InPO$_4$ [#152], on the lattice of InAsO4 by GGA-PBEsol → mean distance to the nearest neighbour 1.630 Å, mean distance from the P site to its 4 nearest neighbours 1.549 Å
PdPTe [Cm], -2% uniaxial strain along [100] by MACE-MPA-0 (machine-learned potential) (remark: doubtful: it relaxed to a cell whose proportions differ from the given one's by over 8%) → volume 20 Å³/atom
SiO$_2$ [#152], at 9 GPa by GW (G₀W₀@PBE) → calculated band gap 9.2 eV [measured: SiO2 (quartz, P3121) at ambient pressure: band gap 9.0 eV (approximate)]
AgCu$_3$O$_2$ [#166] by GGA-PBE → calculated smallest direct gap 0.825 eV
ordered Mg$_{0.5}$Zn$_{0.5}$Te [#160] by r²SCAN → calculated smallest direct gap 1.923 eV
YInGa2O6 [R3] by MACE-MPA-0 (machine-learned potential) (remark: without LO-TO splitting) → highest zone-center phonon 612 cm-1
Sc$_2$Ge$_2$Se$_5$ [#164] by LDA → elastic constant C13 21.58 GPa, elastic constant C33 62.71 GPa, elastic constant C44 15.64 GPa
Al3GaBi4 [P-43m], +1% biaxial strain in the (001) plane, other dimensions held by PET-MAD-S 1.6 (machine-learned potential) → energy relative to the unstrained cell 1.869 meV/atom, mean in-plane stress, positive in tension 0.931 GPa
Ga3PAs2 [I-4m2] by HSE06 → calculated smallest direct gap 1.848 eV
KCdI$_3$ [#221] by WC → density of states within about 0.2 eV of the Fermi level 0.368 states/eV per atom
ordered Zr$_{0.5}$Ti$_{0.5}$N [#12] by PET-OMat-S (machine-learned potential) → volume 11 Å³/atom
ordered InSb$_{0.25}$P$_{0.75}$ [#215] by r2SCAN+D3(BJ)-ATM → electron effective mass 0.04 m_e
PdPt [P4/mmm], on the lattice of NiPt by GGA-PBEsol → mean distance to the nearest neighbour 2.604 Å, mean distance from the Pd site to its 12 nearest neighbours 2.629 Å
Al$_6$S$_7$ [#11] by LDA (remark: doubtful: the gap is so narrow that the bands may be crossed or inverted) → calculated band gap 0.0 eV
TbP [#139] by GGA-PBE → lattice constant a 4.029 Å, lattice constant c 5.693 Å, density 6.824 g/cm³, mean distance to the nearest neighbour 2.846 Å
FeAg$_3$ [#25] by GGA-PBEsol → density of states within about 0.2 eV of the Fermi level 0.740 states/eV per atom, spin polarisation near the Fermi level -65.10 %, largest spin moment on one atom 2.857 μB
GeHfO3 [Pm-3m], at 3 GPa by MACE-MPA-0 (machine-learned potential) → volume 14 Å³/atom
Cs$_2$TaNbO$_6$ [#123] by SevenNet-l3i5 (machine-learned potential) → lowest optical phonon at the zone centre (negative if imaginary) -304.0 cm⁻¹
SnSi$_3$CGe$_3$ [#8] by GLLB-SC → calculated band gap 0.5 eV
Y3Sc4GaN8 [Pmmm], +2% uniaxial strain along [100] by HSE06+D3(BJ)-ATM → calculated smallest direct gap 1.115 eV
HfZrVS6 [P3m1] by GGA-PBEsol → largest spin moment on one atom 1.248 μB
Na$_2$CO$_3$ [#12] by mBJ → electron effective mass 3.81 m_e
BaSrMn$_2$O$_6$ [#225] by MACE-MPA-0 (machine-learned potential) (remark: not the ground state) → shear modulus (Hill average) 79.78 GPa, Young's modulus (Hill average) 190.3 GPa, elastic constant C11 198.2 GPa, elastic constant C12 55.85 GPa, elastic constant C44 86.08 GPa, Poisson's ratio (Hill average) 0.193
InAlO$_3$ [#161] by r²SCAN (remark: doubtful) → hole mass (harmonic mean over directions) 2.741 m_e
AgGaSeTe [#160] by optB88-vdW → density of states within about 0.2 eV of the Fermi level 0.727 states/eV per atom, mean Fermi velocity 4.337 10⁵ m/s
ordered Sn$_{0.5}$Ge$_{0.5}$O$_2$ [#113] by HSEsol → calculated smallest direct gap 2.803 eV
SnSi$_5$Ge$_6$ [#115], +2.25% shear strain between [110] and [001] by GGA-PBE → calculated band gap 0.3 eV
Hg$_8$S$_4$Te$_3$Se [#156] by Stillinger-Weber (force field) → volume 28 Å³/atom
NbMoN$_2$ [#164] by SCAN → density of states within about 0.2 eV of the Fermi level 0.392 states/eV per atom, mean Fermi velocity 6.160 10⁵ m/s
CsSrBr$_3$ [#1] by GGA-PBE (remark: doubtful) → hole mass (harmonic mean over directions) 1.753 m_e
ordered Hg$_{0.5}$Zn$_{0.5}$Se [#156], +1% biaxial strain in the (0001) plane by Stillinger-Weber (force field) → volume 26 Å³/atom
AlSb [#71] by GGA-PBEsol → density 5.519 g/cm³, mean distance to the nearest neighbour 2.813 Å, lattice constant a 3.241 Å, lattice constant b 4.909 Å, lattice constant c 5.626 Å, shortest distance from Al to another atom 2.813 Å [measured: AlSb (F-43m): density 4.26 g/cm³ (300 K)]